Computed values

Within r2SCAN+rVV10, the (100) surface plane of NiC₆N₂H₄Br₂ [Pmc2₁] (a half layer of Br termination above NiC₆N₂H₄, from the bulk band edges) is found to have an E_vac − E_VBM of 6.44 eV.